DFT results

titanium vanadium carbide (Ti5V2C3) (space group R-3m), oxygen at the carbon position (O_C) (site 1 of 2), sublattice concentration 1/12 by BEEF-vdW (remark: doubtful: it includes the strain energy of another functional's geometry) → substitution energy -4.0 eV
Zn2HgSSe2 (space group P3m1), aluminum at the mercury position (Al_Hg), sublattice concentration 1/4 by DFT (PBEsol) → substitution energy -0.8 eV
AlGa2N2P (space group P63mc), carbon at the phosphorus position (C_P), sublattice concentration 1/6 by DFT (r2SCAN) → substitution energy 0.2 eV
TiTaCo3Cu intermetallic (space group R3m), hafnium at the titanium position (Hf_Ti), sublattice concentration 1/4 by hybrid DFT (HSE06) (remark: doubtful: the cells may differ in a second way, such as a distortion that only some of them made, so their differences needn't come from the stated change) → substitution energy -0.2 eV
Ba3SrPt intermetallic (space group R-3m), calcium at the strontium position (Ca_Sr), sublattice concentration 1/7 by hybrid DFT (HSE06) → substitution energy 0.1 eV
D022 Al3Ta (space group I4/mmm), silver at the tantalum position (Ag_Ta), sublattice concentration 1/9 by hybrid DFT (HSE06) → substitution energy 2.4 eV
Co2In3 (space group P-3m1), Fe substituting for Co, 1 in 12 by MACE-MPA-0 (machine-learned potential) → substitution energy 0.3 eV
lanthanum platinum germanide (La2PtGe3) (space group Pmm2), calcium at the lanthanum position (Ca_La) (next to 8 Ge and 4 Pt), sublattice concentration 1/8 by DFT (r2SCAN) → substitution energy 0.8 eV
Cd5Se2Te3 (space group Cm), P substituting for Se, 1 in 6 by DFT (PBEsol) → substitution energy 1.8 eV
scandium sulfide (Sc5S6) (space group C2/m), yttrium at the scandium position (Y_Sc) (site 3 of 3), sublattice concentration 1/15 by DFT (r2SCAN) → substitution energy -0.2 eV
tantalum chromium boride (TaCrB4) (space group P6/mmm), copper at the chromium position (Cu_Cr), sublattice concentration 1/4 by MS-B86bl (remark: doubtful: it includes the strain energy of another functional's geometry) → substitution energy 1.9 eV
molybdenum nitride (MoN) (space group P3m1), iron at the molybdenum position (Fe_Mo), sublattice concentration 1/18 by SevenNet-l3i5 (machine-learned potential) → substitution energy 0.5 eV